Simulation summary

Q: What does r²SCAN give for O trapped at a vacancy of Ru in RuTi in Pm-3m (O next to 1 Ru and 4 Ti, including the vacancy's formation, O taken from O2 gas, removed Ru referred to the pure element) (remark: not checked against measurements)?
A: The solution energy without ZPE correction is -1.24 eV and the E_sol (with ZPE) is -1.20 eV.

Q: What does optB86b-vdW on r2SCAN geometries give for a Sc(Ni) center in NiSi (nickel monosilicide) in Pnma (chemical-potential range limited by precipitation of the pure elements or by vacancies forming spontaneously, without other compounds as competing phases) (remark: not checked against measurements)?
A: The defect formation energy of dissolved Sc, Ni-rich chemical potentials, bulk Sc reference is 1.88 eV and the defect formation energy of dissolved Sc, Si-rich chemical potentials, bulk Sc reference is 0.90 eV.

Q: What does PBEsol on r2SCAN geometries give for a Ruᵢ center in HfC (hafnium carbide) in Fm-3m (remark: not checked against measurements)?
A: The dissolution energy of Ru, referenced to bulk Ru is 8.79 eV.

Task: estimate the RPBE on r2SCAN geometries result for a Pdᵢ center in MoC (molybdenum monocarbide) in P-6m2 (remark: not checked against measurements; it pushes an atom of C off its site).
Answer: dissolution energy of Pd, referenced to bulk Pd 9.25 eV

Q: What does r²SCAN give for Ge_i in amorphous AlN (charge +1, Fermi level at the gap centre, ⟨lowest-energy site⟩ averaged over the simulation cells) (remark: not checked against measurements; a learned potential made the glass; charge or spin leaves the guest in some cells)?
A: The heat of solution relative to bulk Ge is 2.38 eV and the insertion energy relative to an isolated Ge atom is -1.49 eV.

Q: What does PBEsol on r2SCAN geometries give for Ga_i in amorphous Ni₅₀Ta₅₀ (seeded in the largest open-volume sites and relaxed, site-averaged) (remark: not checked against measurements; a learned potential made the glass)?
A: The heat of solution relative to bulk Ga is -0.05 eV.

Q: What does PBEsol on r2SCAN geometries give for an Au(Al) center in PtAl₂ (platinum dialuminide) in Fm-3m (chemical-potential range limited by precipitation of the pure elements or by vacancies forming spontaneously, without other compounds as competing phases) (remark: not checked against measurements)?
A: The defect formation energy of dissolved Au, Pt-rich chemical potentials, bulk Au reference is 0.00 eV and the defect formation energy of dissolved Au, Al-rich chemical potentials, bulk Au reference is 1.30 eV.

Q: What does r2SCAN+rVV10 give for one H2 molecule in amorphous ZrSiO4 (at one cell's lowest site, centred 2.52 Å from the nearest atom of the undisturbed glass, closest contact H to O 2.34 Å) (remark: not checked against measurements; a learned potential made the glass)?
A: The dissolution energy (referenced to the free gas, negative if favorable) is -0.09 eV and the ΔZPE of dissolution is 0.13 eV.

Q: What does optB86b-vdW on r2SCAN geometries give for a Re(Zr) center in ZrSi₂ (zirconium disilicide) in Cmcm (remark: not checked against measurements)?
A: The dissolution energy of Re with elemental bulk Re and Zr as reference states is 3.35 eV.

Task: estimate the DD-PBE0 on r2SCAN geometries result for Co_i in amorphous Sc₂O₃ (charge +1, Fermi level at the gap centre, ⟨lowest-energy site⟩ averaged over the simulation cells) (remark: not checked against measurements; a learned potential made the glass).
Answer: insertion energy relative to an isolated Co atom -2.85 eV

Q: What does PBEsol on r2SCAN geometries give for borosilicate glass with four B for every 15 Si, containing one interstitial Ca atom (charge state 0, ground-state site in each structural model, averaged over models) (remark: not checked against measurements; the glass is a bond-switching model)?
A: The heat of solution relative to bulk Ca is -0.97 eV and the insertion energy relative to an isolated Ca atom is -3.07 eV.

Task: estimate the RPBE on rescaled r2SCAN geometries result for P trapped at a vacancy of Al in OsAl in Pm-3m (P next to 8 Os and 6 Al, including the vacancy's formation, P taken from P2 gas, removed Al referred to the pure element) (remark: not checked against measurements).
Answer: solution energy without ZPE correction -0.28 eV and solution energy including r2SCAN zero-point energy -0.26 eV

Task: estimate the PBEsol on r2SCAN geometries result for a Ta(Ni) center in Ni₃Si (trinickel silicide) in Pm-3m (chemical-potential range limited by precipitation of the pure elements or by vacancies forming spontaneously, without other compounds as competing phases) (remark: not checked against measurements).
Answer: defect formation energy of dissolved Ta, Ni-rich chemical potentials, bulk Ta reference 1.11 eV and defect formation energy of dissolved Ta, Si-rich chemical potentials, bulk Ta reference 0.41 eV

Task: estimate the RPBE on r2SCAN geometries result for an extra Zn atom in amorphous Mo2C (relaxed from the largest voids, mean over sites) (remark: not checked against measurements; a learned potential made the glass).
Answer: heat of solution relative to bulk Zn 1.73 eV

Q: What does r²SCAN give for a Cdᵢ center in TiSi (titanium monosilicide) in Pnma (remark: not checked against measurements; it pushes an atom of Si off its site)?
A: The dissolution energy of Cd, referenced to bulk Cd is 5.88 eV.

Q: What does r²SCAN give for a Rh(Ti) center in Ti₂N (dititanium nitride) in P4₂/mnm (chemical-potential range limited by precipitation of the pure elements or by vacancies forming spontaneously, without other compounds as competing phases) (remark: not checked against measurements)?
A: The defect formation energy of dissolved Rh, Ti-rich chemical potentials, bulk Rh reference is 2.11 eV and the defect formation energy of dissolved Rh, N-rich chemical potentials, bulk Rh reference is -0.10 eV.

Task: estimate the PBEsol on r2SCAN geometries result for a Reᵢ center in NiSi₂ (nickel disilicide) in Fm-3m (remark: not checked against measurements).
Answer: dissolution energy of Re, referenced to bulk Re 0.80 eV

Q: What does RPBE on r2SCAN geometries give for Ga on Ta's site in TaN in P-6m2 (remark: not checked against measurements)?
A: The dissolution energy of Ga with elemental bulk Ga and Ta as reference states is 3.79 eV.

Q: What does rev-vdW-DF2 on r2SCAN+rVV10 geometries give for one N2 molecule in amorphous Si₅₂N₅₆H₁₆ (a model of Si-rich SiN:H at 13 at.% H concentration) (lowest-energy solute site in one amorphous cell, centred 2.09 Å from the nearest atom of the solute-free host, minimum solute–host separation r(N–H) = 2.23 Å) (remark: not checked against measurements; the glass is a bond-switching model; for the intact gas, which may also react with the glass)?
A: The dissolution energy (referenced to the free gas, negative if favorable) is 0.35 eV.

Q: What does PBEsol on r2SCAN geometries give for an extra Mg atom in amorphous MoN (relaxed from the largest voids, mean over sites) (remark: not checked against measurements; a learned potential made the glass; the glass settled further at some sites)?
A: The heat of solution relative to bulk Mg is -1.02 eV.

Task: estimate the optB86b-vdW on r2SCAN geometries result for an Au(Al) center in intermetallic Ni₂Al₃ in P-3m1 (most favorable crystallographically distinct site) (remark: not checked against measurements).
Answer: dissolution energy of Au with elemental bulk Au and Al as reference states 1.02 eV

Q: What does r²SCAN give for C trapped at a vacancy of N in Ta₅N₆ (tantalum nitride) in P6₃/mcm (C neighbouring 5 Ta and 1 N, vacancy creation included, C from CH₄ precursor giving off H₂, N removed to its elemental phase) (remark: not checked against measurements; the real crystal is probably full of vacancies, unlike this ideal one)?
A: The solution energy without ZPE correction is 2.37 eV and the E_sol (with ZPE) is 1.83 eV.

Task: estimate the optB86b-vdW on r2SCAN geometries result for an Inᵢ center in ZrN (zirconium nitride) in Fm-3m (remark: not checked against measurements; it pushes an atom of N off its site).
Answer: dissolution energy of In, referenced to bulk In 12.11 eV